Calculated properties

* Na3Y(CO3)3 in Ama2, no. 40: r²SCAN shifted to the HSE06 gap refractive index at 589 nm (along a) 1.61, refractive index at 589 nm (along b) 1.64, refractive index at 589 nm (along c) 1.57
* PoO2 in Fm-3m, no. 225: r²SCAN shifted to the HSE06 gap refractive index at long wavelengths 2.61, electronic permittivity 6.84, refractive index at 589 nm 2.74, Abbe number 17, onset of direct absorption at 1 per μm 4.19 eV, computed onset above band gap 1.61 eV
* Ca3Au2In4 in C2/m: r2SCAN meta-GGA states at the Fermi level per eV per atom of its element (Ca 3d) 0.34, states at the Fermi level per eV per atom of its element (Au 5d) 0.070, states at the Fermi level per eV per atom of its element (In 5s) 0.029, states at the Fermi level per eV per atom of its element (In 5p) 0.52
* Pd8Cu2Si in C2/m, no. 12: r2SCAN meta-GGA plasma frequency 3.66 eV, rms Fermi velocity 3.82 ×10⁵ m/s, resistivity times mean free path 16.7 ×10⁻¹⁶ Ω m², lowest plasma frequency 2.74 eV, highest plasma frequency 4.07 eV, resistivity times mean free path along best axis 14.4 ×10⁻¹⁶ Ω m²
* CuPtSnS4 in Imma, no. 74: r2SCAN meta-GGA volume 19.2 Å³/atom
* Ca6RhAu2 in P-62m: r2SCAN meta-GGA volume 27.2 Å³/atom
* YZn3Al in I4mm, no. 107: r2SCAN meta-GGA electrons per atom (filled shells, Y 4d) 2.5, band centre from the Fermi level (filled shells, Y 4d) -1.91 eV, electrons per atom (filled shells, Zn 3d) 9.9, band centre from the Fermi level (filled shells, Zn 3d) -7.49 eV, electrons per atom (filled shells, Al 3p) 3.2, band centre from the Fermi level (filled shells, Al 3p) -2.70 eV
* MgTa2N4 in Cmcm, no. 63: r²SCAN shifted to the HSE06 gap refractive index at 589 nm (along a) 3.93, refractive index at 589 nm (along b) 3.59, refractive index at 589 nm (along c) 3.30
* LaNiRhSnAs in P4/nmm, no. 129: r2SCAN meta-GGA absorption of a small sphere in water (400 to 700 nm) 17 μm²/μm³, absorption of a small sphere in water (700 to 1350 nm) 5.8 μm²/μm³
* Ca3In12Ga in P4/mmm, no. 123: r2SCAN meta-GGA reflectance (450 nm) 82 %, reflectance (550 nm) 85 %, reflectance (633 nm) 87 %, reflectance (650 nm) 87 %
* GeTaS2 in P6_3/mmc, no. 194: r2SCAN meta-GGA interband ε2 (3 eV) 9.3, interband ε2 (5 eV) 12
* Ba2SiS8O28 in P21/c: r2SCAN meta-GGA field gradient Vzz (Ba) 4.88 ×10²¹ V/m², field gradient's asymmetry (Ba) 0.79, quadrupole coupling size (Ba) 27.8 MHz, highest NQR line (Ba) 15.3 MHz, field gradient Vzz (Si) 1.08 ×10²¹ V/m², field gradient's asymmetry (Si) 0.47
* CsPbPuI6 in P312, no. 149: r²SCAN+rVV10 electron density of states mass 17 m_e, effective density of conduction states at 300 K 1.8e+21 per cm³, distance to the next conduction band of its spin 0.01 eV, distance to the conduction bottom of the other spin 1.70 eV, hole density of states mass 17 m_e, effective density of valence states at 300 K 1.8e+21 per cm³
* YPtSn3 in Cmmm: r2SCAN meta-GGA states at the Fermi level per eV per atom of its element (Y 4d) 0.50, states at the Fermi level per eV per atom of its element (Pt 5d) 0.14, states at the Fermi level per eV per atom of its element (Sn 5s) 0.045, states at the Fermi level per eV per atom of its element (Sn 5p) 0.16
* InSnTe2 in R-3m: r²SCAN+rVV10 volume 30.6 Å³/atom
* AgIr(SO4)2 in C2/m, no. 12: r2SCAN meta-GGA hole mass (along b) 1.2 m_e, hole mass (along c) 4.5 m_e
* Ba2YTe3 in C2/m, no. 12: r²SCAN+rVV10 volume 37.2 Å³/atom
* CaNpZrO6 in P-31c, no. 163: r2SCAN meta-GGA mean electron mass 28.00 m_e
* YScMo2 in P4mm, no. 99: r2SCAN meta-GGA permittivity at 633 nm (ε1) 0.36, permittivity at 633 nm (ε2) 19
* ScRh2Sb in P4/mmm, no. 123: r2SCAN meta-GGA states at the Fermi level per eV per atom of its element (Sc 3d) 0.48, states at the Fermi level per eV per atom of its element (Rh 4d) 0.75, states at the Fermi level per eV per atom of its element (Sb 5s) 0.080, states at the Fermi level per eV per atom of its element (Sb 5p) 0.45
* La4Ni2Cu5 in P2/m, no. 10: r2SCAN meta-GGA mean Bader basin volume (La) 23.1 Å³, mean Bader basin volume (Ni) 18.1 Å³, mean Bader basin volume (Cu) 20.7 Å³
* Rb3SiF7 in P4/mbm, no. 127: r2SCAN meta-GGA bulk over shear modulus 2.11, longitudinal sound speed 3.68 km/s, transverse sound speed 1.99 km/s, mean sound speed 2.22 km/s, Debye temperature 260 K, minimum lattice thermal conductivity 0.66 W/(m K)
* Ti2Ta3B6 in Cmmm: r2SCAN meta-GGA mean interband ε2 from 800 to 2500 nm 37
* LaRh2B2 in I4/mmm, no. 139: r2SCAN meta-GGA electrons per atom (filled shells, La 5d) 1.9, band centre from the Fermi level (filled shells, La 5d) -2.81 eV, electrons per atom (filled shells, La 4f) 0.2, band centre from the Fermi level (filled shells, La 4f) -2.10 eV, electrons per atom (filled shells, Rh 4d) 8.1, band centre from the Fermi level (filled shells, Rh 4d) -3.64 eV